According to HSE06 hybrid DFT, an Al–Cu defect pair (Al_Hf–Cu_i) in baddeleyite-type hafnium oxide (charge -1, spin 1/2, about C1 symmetry, nucleus: O with 4 Hf at 2.08 to 2.29 Å, 2.47 Å from the atom with the most spin) (remark: this charge is never the stable one) has an a_iso(¹⁷O) of -38.8 MHz, an electron–nuclear dipolar coupling constant T for ¹⁷O (A∥ = A_iso + 2T) of -8.65 MHz, a ¹⁷O quadrupole coupling constant of -0.84 MHz, a η of 0.83, an atomic spin population (Voronoi partitioning) of 0.069 electrons and a s-projected spin magnetization within the atom's PAW sphere of 0.004 electrons.